* amorphous InGaZnO4 generated with a cooling rate of 3 K/ps, O atom (bonded to 2 In, 1 Ga and 1 Zn; 2.86 Å from the defect) at interstitial H (charge -1; as H on metal; nearest metals In at 1.9 Å, In at 2.0 Å, Ga at 2.7 Å, Ga at 2.8 Å and Zn at 3.0 Å): LAK on r2SCAN geometries (remark: such values missed their lab check; a learned potential made the glass; usually not the lowest form at this charge) ¹⁷O NMR quadrupolar coupling parameter C_Q 1.73 MHz